* BaCaCO3F2 (space group P6_3/mmc): r2SCAN meta-GGA mass per unit volume 4.255 g/cm³, mean nearest-neighbour (NN) spacing 1.821 angstrom, a 4.942 angstrom, c 10.16 angstrom, mean distance between the calcium site and the 5 closest atoms 2.359 angstrom
* Ta3NbW4 (space group P4/mmm): r2SCAN meta-GGA mass per unit volume 16.95 g/cm³, mean nearest-neighbour (NN) spacing 2.793 angstrom, a 3.229 angstrom, c 12.89 angstrom, mean distance between the niobium site and the 8 closest atoms 2.793 angstrom